Simulation summary

[HSE] BaAg2SnS3Se in P1, Hg substituting for Ag (site 2 of 2), 1 in 8: substitution energy E_sub = 1.17 eV
[r²SCAN] InB4Sb5 in Imm2, (100) surface, 5.6 Å film: γ_surf = 0.51 J/m²
[GGA-PBEsol] (001) Au₅Cu₄ surface in I4/mmm, slab thickness = 7.3 Å (remark: doubtful): DOS within ~0.2 eV of EF = 0.256 states/eV per atom
[r2SCAN+D3(BJ)] Sn₂TiS₄Se₂ in C2/m: V/N = 23.0 Å^3/atom